First-principles data

- cubic Sr3AlO [Pm-3m]: SevenNet-l3i5 (machine-learned potential) volume 28.1 Å³/atom
- monoclinic Y5ZrN6 [C2/m]: PBEsol volume 13.8 Å³/atom
- triclinic ZrSe2Br2 [P-1]: HSE06+D3 volume 28.6 Å³/atom
- tetragonal Ga2Te5 [I4/m]: PBEsol volume 30.1 Å³/atom
- monoclinic WPd3Au [Cm]: EAM (force field) volume 16.0 Å³/atom
- monoclinic Bi2Te2Se [C2/m]: r2SCAN+rVV10 volume 33.1 Å³/atom
- Mg2Rh3In [P4/mmm]: PET-MAD-S 1.6 (machine-learned potential) volume 15.3 Å³/atom
- monoclinic MgHg3S2Te2 [Cm]: HSE06 volume 30.0 Å³/atom
- Ba2Ni2As2N [P-1]: PBEsol volume 20.3 Å³/atom
- orthorhombic LaY3Hf3 [Amm2]: r2SCAN volume 28.2 Å³/atom
- monoclinic ordered GaSe0.5S0.5 [Pm]: rVV10 volume 24.0 Å³/atom
- tetragonal Nb4MoGe3 [I4/mcm]: SevenNet-0 (machine-learned potential) volume 16.7 Å³/atom
- monoclinic LaZnGa3 [P21/m]: r2SCAN volume 19.8 Å³/atom
- monoclinic LuScTa2O8 [C2]: PBEsol volume 11.3 Å³/atom
- NpOs2Si2 [I4/mmm]: r2SCAN volume 16.9 Å³/atom
- tetragonal Au4GaSnSb2 [I4/mmm]: r2SCAN volume 22.3 Å³/atom
- monoclinic LaRuPbSi [P21/m]: HSEsol volume 21.6 Å³/atom
- monoclinic ordered MnP0.25As0.75 [Pm]: r2SCAN (remark: doubtful) volume 16.7 Å³/atom
- rhombohedral SrMnF6 [R-3m]: r2SCAN volume 12.4 Å³/atom
- D03 Fe3Ni: MACE-MPA-0 (machine-learned potential) volume 11.8 Å³/atom
- monoclinic CaHgO2 [C2/m]: HSE06 volume 17.5 Å³/atom
- tetragonal MnNb5Ge2 [P-4m2]: r2SCAN (remark: doubtful: a missing or small moment may come from starting with too little spin, or none) volume 16.1 Å³/atom
- tetragonal RbBrF [I4/mmm]: PBEsol volume 26.2 Å³/atom
- trigonal InSiCN [P3m1]: PBE0 volume 12.5 Å³/atom
- monoclinic Na2LaYTe4 [P2/m]: r2SCAN volume 33.3 Å³/atom
- monoclinic In2Sb4Te9 [Cm]: MACE-MPA-0+D3(BJ) (machine-learned potential) volume 31.0 Å³/atom
- TiNbCu [P4/nmm]: r2SCAN+D3(BJ) volume 15.1 Å³/atom
- monoclinic Au3Cu2 [C2/m]: EAM (force field) volume 14.5 Å³/atom
- cubic NbCoPb [F-43m]: HISS volume 17.6 Å³/atom
- La4AgZn2Al [C2/m]: PET-OMAD-S (machine-learned potential) (remark: doubtful: it relaxed to a cell whose proportions differ from the given one's by over 8%) volume 25.5 Å³/atom
- orthorhombic NaOsO3 [Pnma]: PBEsol volume 10.7 Å³/atom
- tetragonal Mg4Pd5Cu [P4/mmm]: r2SCAN volume 15.1 Å³/atom